Calculated properties

amorphous Si3N4 with 4.3 NH2 and 4.3 NH per 100 Å² versus amorphous SiO2 with 4.1 OH per 100 Å², initial uptake of dimethylbis(methylcyclopentadienyl)hafnium with no inhibitor, p_precursor = 10 Pa / transition-state theory on HSE06-D3(BJ)//r2SCAN+rVV10 (no better than guessing on published processes) (remark: r2SCAN+rVV10 missed its lab check on sticking probabilities; first steps on ideal surfaces, not a film's selectivity; one patch of a glass that a learned potential made; the slab has a lower form; this approach missed its lab check on selectivity) / log10 of the uptake rate on Si3N4 over that on SiO2 (150 °C) -7.2 / log10 of the uptake rate on Si3N4 over that on SiO2 (250 °C) -6.3 / log10 of the uptake rate on Si3N4 over that on SiO2 (350 °C) -5.5